Task: estimate the r2SCAN meta-GGA result for substitutional Hf on the Nb site in ScNbO₄ [Pnc2, orthorhombic] (1 in 4).
Answer: a-axis lattice constant 5.141 Å, lattice constant b 4.848 Å, unit cell dimension c 5.699 Å, ⟨d⟩ from the doped site to its 4 NNs 2.030 Å and change in average atomic volume 1.344 %

Q: What does optB88-vdW give for substitutional W on the Mo site (next to 2 Mo, 6 Si and 4 Ta) in TiMo₂TaSi₄ [Pmm2, orthorhombic] (1 in 8)?
A: The electronic density of states near the Fermi level (within about 0.4 eV) is 0.497 states/eV per atom.

Task: estimate the r2SCAN meta-GGA result for substitutional N on the O site in SrRu₂O₆ [P-31m, trigonal] (1 in 18).
Answer: calculated energy of the lowest unoccupied state relative to the highest occupied state 0.000 eV

Task: estimate the rVV10 result for substitutional vanadium on the Ge site in GeS₂ [P4₂/nmc, tetragonal] (1 in 8).
Answer: total spin magnetic moment of the cell 1 μB and max. atomic spin moment ms 0.794 μB

Q: What does HSE12 give for HfVW₂O₁₀ [Cm, monoclinic]?
A: The total magnetic moment per atom is 0.07 μB per atom.

Task: estimate the r2SCAN meta-GGA result for LiZrCu3Au [R3m].
Answer: calculated Eg 0.00 eV

Task: estimate the WC result for a neutral Cl monovacancy in a sheet of CaMnCl₆ (32-atom cell).
Answer: total spin magnetic moment of the cell 13 μB and max. atomic spin moment ms 3.530 μB

Task: estimate the DFT (PBEsol) result for a Pd₁₃Si₂(100) slab [P-1, triclinic] (9.7 Å film).
Answer: calculated Eg 0.00 eV

Task: estimate the AM05 result for substitutional Li on the Mg site (next to 12 Mg) in Mg₁₄CuBi [P-6m2, hexagonal] (1 in 28).
Answer: electronic density of states near the Fermi level (within about 0.4 eV) 0.414 states/eV per atom

Q: What does TM give for Nb substituting for Zr in Ti4Zr2C5 [C2/m] (1 in 6) (remark: doubtful: it includes the strain energy of another functional's geometry)?
A: The ΔE_sub is 0.73 eV.

Task: estimate the HSE06 hybrid DFT result for the (110) surface of MnRhCoGa [F-43m] (4.1 Å film) (remark: doubtful: it includes the strain energy of another functional's geometry).
Answer: γ_surf 1.68 J m⁻²

Q: What does optB88-vdW give for substitutional Pb on the Ga site in Zr₅Co₂Ga [I4/mcm, tetragonal] (1 in 4) (remark: doubtful: it includes the strain energy of another functional's geometry)?
A: The ΔE_sub is 0.81 eV.